DFT results

- zinc-blende beryllium selenide, (001)-plane biaxial strain: +0.5%: HSE06+BSE RI at 589 nm (incl. excitons) 2.636
- Sc6AlGaN2 (Fm-3m): r2SCAN cell parameter a 8.773 Å, ρ 3.880 g cm⁻³, average nearest-neighbor distance 2.375 Å
- In2Te2BrI (Cm): r²SCAN+D3(BJ) directional harmonic mean hole mass ⟨1/mh*⟩⁻¹ 0.483 m_0
- ZnIn2SnN4 (I-4), [100], [001] shear strain component = +4.5%: PBEsol+D3(BJ) strain energy Es 7.691 meV atom⁻¹, σ_shear 3.817 GPa